Computed values

Formula	Space group	System	Theory	Remark	Result
FeSbS	P21/c	-	MS-PBEl	doubtful: it includes the strain energy of another functional's geometry	formation energy from the elements -0.3 eV/atom
Cu2HgSiS4	Pmn21	C substituting for S (site 3 of 3), 12.5% C	evGW0@r2SCAN	-	computed largest energy gap near the Fermi level 0.954 eV; computed highest occupied to lowest unoccupied eigenvalue gap 0.954 eV
Ca9In3N2	P-3m1	-	HSE06	-	density of states N(E) averaged over approximately EF ± 0.4 eV 0.609 states/eV per atom
triclinic Cu4Hg2Si2S4TeSe3	P1	-	r2SCAN	-	formation energy from the elements -0.4 eV/atom
tetragonal Cs2Rb2OBr2	I4/mmm	-	LDA	doubtful: it includes the strain energy of another functional's geometry	formation energy from the elements -1.7 eV/atom
orthorhombic Rb2VCl3F	Immm	(100)-oriented surface, 8.4 Å film	AM05	not the ground state	magnetization M 0.4 Bohr magnetons per atom
rhombohedral Mn2InTaO6	R3	Pb replacing In, 1 in 4	r2SCAN	-	cell length a 5.379 Å; unit-cell parameter c 14.34 Å; average of the 6 shortest interatomic distances from the doping site 2.460 Å; change in average atomic volume 1.434 %
rhombohedral SrNiH6	R-3m	(11-20)-oriented surface, 11.6 Å film	r2SCAN+rVV10	-	ionization energy 5.8 eV